Simulation summary

## InSbS3 (Cm), at 0.5 GPa
PBEsol results
calculated electronic band gap: 1.34 eV

## AuSb2GaTe5 (P-3m1, #164), ordered P-3m1 structure with 33% unlike-atom pairs
LAK results
remark: doubtful: it includes the strain energy of another functional's geometry
relative energy E_rel (reference: P3m1 ordering): 0.173 meV per atom